First-principles data

## Ru (space group P63/mmc), ordered alloy with Cr on 1 of 16 Ru sites, neutral Ru15Cr cell of symmetry P-6m2, in tension along [0001], other stresses relaxed
DFT (r2SCAN) results
total magnetization per 16-atom cell under 12.5% tensile strain: 0.02 Bohr magnetons
total magnetization per 16-atom cell under 15% tensile strain: -1.05 Bohr magnetons

## cubic equiatomic iron-cobalt (CoFe) (space group Pm-3m, #221), stretched along [111], otherwise unconstrained
DFT-PBEsol results
total magnetization per 2-atom cell under 0% tensile strain: 4.46 Bohr magnetons
total magnetization per 2-atom cell under 1% tensile strain: 4.47 Bohr magnetons
total magnetization per 2-atom cell under 2.5% tensile strain: 4.48 Bohr magnetons
total magnetization per 2-atom cell under 5% tensile strain: 4.5 Bohr magnetons
total magnetization per 2-atom cell under 7.5% tensile strain: 4.52 Bohr magnetons
total magnetization per 2-atom cell under 10% tensile strain: 4.54 Bohr magnetons